| crystal | system | method | remark | reacting Ga-C distance at the transition state [Å] | reacting Ga-Mo distance at the transition state [Å] | reacting C-Mo distance at the transition state [Å] |
|---|---|---|---|---|---|---|
| Mo (110), bare | reaction GaMe3 → GaMe2* + Me* (GaMe3 = trimethylgallium) at a full inhibitor layer of aniline (bound by aniline → C6H6N* + ½ H2; 2.6 per nm²), 1.54 nm² cell | r2SCAN+rVV10 | an unconfirmed saddle; the inhibitors move aside, over an unknown barrier | 2.20 | 3.20 | 2.81 |